With HSE06 hybrid DFT, we obtain for a (010)-cut slab of Al2Ga3NP4 (thickness: approx. 8 Å, indexing: ordered cell) a calculated minimum direct band gap of 2.361 eV.